Simulation summary

* Zr4GaC2P (space group No. 187), hafnium atom occupying a zirconium lattice site (Hf_Zr) (site 2 of 2), 25% Hf substitution: optB88-vdW density of states within about 0.4 eV of the Fermi level 0.400 states/eV per atom